{"formula": "amorphous In-Zn oxide (In:Zn = 2:1)", "case": "metal with a share of the trapped electrons at interstitial H (charge -1; with two electrons trapped on metals)", "xc": "DFT (r2SCAN)", "remark": "such values missed their lab check, which had only other elements; a learned potential made the glass; most sites may ionize in a larger cell; some sites aren't minima in HSE06; most sites include a lasting rearrangement of the glass; most sites are probably less stable than at charge +1", "mean absolute ¹¹⁵In NQCC (C_Q) for 49 sites occupied by In [MHz]": 227, "magnitude of the ¹¹⁵In NQCC C_Q, lowest of 49 In-occupied sites [MHz]": 81, "maximum magnitude of the ¹¹⁵In quadrupolar coupling constant C_Q over 49 In sites [MHz]": 440, "spread (1 s.d.) in the absolute value of the nuclear quadrupole coupling constant C_Q of ¹¹⁵In among 49 sites where the atom is indium [MHz]": 88, "mean abs(C_Q) of ¹¹⁵In bonded to 3 O (10 sites) [MHz]": 271, "mean abs(C_Q) of ¹¹⁵In bonded to 4 O (32 sites) [MHz]": 227}
{"formula": "amorphous In-Zn oxide (In:Zn = 5:1)", "case": "metal with a share of the trapped electrons at an O vacancy (charge 0)", "xc": "LAK on r²SCAN geometries", "remark": "such values missed their lab check, which had only other elements; a learned potential made the glass; most sites may ionize in a larger cell; some sites aren't minima in HSE06; some sites include a lasting rearrangement of the glass", "mean absolute ¹¹⁵In NQCC (C_Q) for 33 sites occupied by In [MHz]": 218, "magnitude of the ¹¹⁵In NQCC C_Q, lowest of 33 In-occupied sites [MHz]": 76, "maximum magnitude of the ¹¹⁵In quadrupolar coupling constant C_Q over 33 In sites [MHz]": 451, "spread (1 s.d.) in the absolute value of the nuclear quadrupole coupling constant C_Q of ¹¹⁵In among 33 sites where the atom is indium [MHz]": 81, "mean abs(C_Q) of ¹¹⁵In bonded to 3 O (9 sites) [MHz]": 257, "mean abs(C_Q) of ¹¹⁵In bonded to 4 O (17 sites) [MHz]": 193}
{"formula": "a-InGaZnO (In:Ga:Zn = 2:1:1)", "case": "metal atom (of those within 4 Å) whose 1s level changes most at interstitial H (charge +1)", "xc": "HSE06 on r²SCAN geometries", "remark": "such values missed their lab check, which had only other elements; a learned potential made the glass; some sites include a lasting rearrangement of the glass", "mean absolute ¹¹⁵In NQCC (C_Q) for 19 sites occupied by In [MHz]": 258, "magnitude of the ¹¹⁵In NQCC C_Q, lowest of 19 In-occupied sites [MHz]": 122, "maximum magnitude of the ¹¹⁵In quadrupolar coupling constant C_Q over 19 In sites [MHz]": 385, "spread (1 s.d.) in the absolute value of the nuclear quadrupole coupling constant C_Q of ¹¹⁵In among 19 sites where the atom is indium [MHz]": 81, "mean abs(C_Q) of ¹¹⁵In bonded to 5 O (11 sites) [MHz]": 261}
{"formula": "a-InGaZnO (In:Ga:Zn = 3:2:1)", "case": "nearest metal to an H on metal at interstitial H (charge -1)", "xc": "LAK on r²SCAN geometries", "remark": "such values missed their lab check, which had only other elements; a learned potential made the glass; some sites aren't minima in HSE06; some sites include a lasting rearrangement of the glass; most sites probably have a lower form", "mean absolute ¹¹⁵In NQCC (C_Q) for 16 sites occupied by In [MHz]": 278, "magnitude of the ¹¹⁵In NQCC C_Q, lowest of 16 In-occupied sites [MHz]": 179, "maximum magnitude of the ¹¹⁵In quadrupolar coupling constant C_Q over 16 In sites [MHz]": 468, "spread (1 s.d.) in the absolute value of the nuclear quadrupole coupling constant C_Q of ¹¹⁵In among 16 sites where the atom is indium [MHz]": 96, "size of the quadrupole coupling C_Q of ¹¹⁵In, mean over the 5 sites where it's bonded to 4 O and 1 H [MHz]": 308, "size of the quadrupole coupling C_Q of ¹¹⁵In, mean over the 10 sites where it's bonded to 5 O and 1 H [MHz]": 273}
{"formula": "a-InGaZnO (In:Ga:Zn = 4:1:1)", "case": "nearest metal to an H on metal at an O vacancy holding two H (charge 0)", "xc": "HSE06 on r²SCAN geometries", "remark": "such values missed their lab check, which had only other elements; a learned potential made the glass; some sites include a lasting rearrangement of the glass", "mean absolute ¹¹⁵In NQCC (C_Q) for 10 sites occupied by In [MHz]": 235, "magnitude of the ¹¹⁵In NQCC C_Q, lowest of 10 In-occupied sites [MHz]": 78, "maximum magnitude of the ¹¹⁵In quadrupolar coupling constant C_Q over 10 In sites [MHz]": 321, "spread (1 s.d.) in the absolute value of the nuclear quadrupole coupling constant C_Q of ¹¹⁵In among 10 sites where the atom is indium [MHz]": 68, "size of the quadrupole coupling C_Q of ¹¹⁵In, mean over the 4 sites where it's bonded to 4 O and 1 H [MHz]": 272, "size of the quadrupole coupling C_Q of ¹¹⁵In, mean over the 5 sites where it's bonded to 5 O and 1 H [MHz]": 203}
{"formula": "a-InGaZnO (In:Ga:Zn = 3:1:2)", "case": "metal with a share of the trapped electrons at an O vacancy holding one H (charge -1; with two electrons trapped on metals)", "xc": "HSE06 on r²SCAN geometries", "remark": "such values missed their lab check, which had only other elements; a learned potential made the glass; most sites may ionize in a larger cell; some sites aren't minima in HSE06; some sites include a lasting rearrangement of the glass; most sites are probably less stable than at charge +1", "mean absolute ¹¹⁵In NQCC (C_Q) for 28 sites occupied by In [MHz]": 278, "magnitude of the ¹¹⁵In NQCC C_Q, lowest of 28 In-occupied sites [MHz]": 88, "maximum magnitude of the ¹¹⁵In quadrupolar coupling constant C_Q over 28 In sites [MHz]": 442, "spread (1 s.d.) in the absolute value of the nuclear quadrupole coupling constant C_Q of ¹¹⁵In among 28 sites where the atom is indium [MHz]": 92, "mean abs(C_Q) of ¹¹⁵In bonded to 3 O (10 sites) [MHz]": 312, "mean abs(C_Q) of ¹¹⁵In bonded to 4 O (6 sites) [MHz]": 266}
{"formula": "a-InGaZnO (In:Ga:Zn = 2:1:2)", "case": "nearest metal to an H on metal at interstitial H (charge -1)", "xc": "LAK on r²SCAN geometries", "remark": "such values missed their lab check, which had only other elements; a learned potential made the glass; some sites aren't minima in HSE06; some sites include a lasting rearrangement of the glass; most sites probably have a lower form", "mean absolute ¹¹⁵In NQCC (C_Q) for 7 sites occupied by In [MHz]": 212, "magnitude of the ¹¹⁵In NQCC C_Q, lowest of 7 In-occupied sites [MHz]": 118, "maximum magnitude of the ¹¹⁵In quadrupolar coupling constant C_Q over 7 In sites [MHz]": 334, "spread (1 s.d.) in the absolute value of the nuclear quadrupole coupling constant C_Q of ¹¹⁵In among 7 sites where the atom is indium [MHz]": 73, "size of the quadrupole coupling C_Q of ¹¹⁵In, mean over the 3 sites where it's bonded to 4 O and 1 H [MHz]": 224, "size of the quadrupole coupling C_Q of ¹¹⁵In, mean over the 3 sites where it's bonded to 5 O and 1 H [MHz]": 219}
{"formula": "amorphous In-Ga-Zn oxide (In:Ga:Zn = 1:2:1)", "case": "metal with a share of the trapped electrons at an O vacancy holding one H (charge -1; with two electrons trapped on metals)", "xc": "LAK on r²SCAN geometries", "remark": "such values missed their lab check, which had only other elements; a learned potential made the glass; some sites may ionize in a larger cell; some sites aren't minima in HSE06; some sites include a lasting rearrangement of the glass; most sites are probably less stable than at charge +1", "mean absolute ¹¹⁵In NQCC (C_Q) for 22 sites occupied by In [MHz]": 320, "magnitude of the ¹¹⁵In NQCC C_Q, lowest of 22 In-occupied sites [MHz]": 105, "maximum magnitude of the ¹¹⁵In quadrupolar coupling constant C_Q over 22 In sites [MHz]": 495, "spread (1 s.d.) in the absolute value of the nuclear quadrupole coupling constant C_Q of ¹¹⁵In among 22 sites where the atom is indium [MHz]": 86, "mean abs(C_Q) of ¹¹⁵In bonded to 3 O (3 sites) [MHz]": 292, "mean abs(C_Q) of ¹¹⁵In bonded to 4 O (13 sites) [MHz]": 351}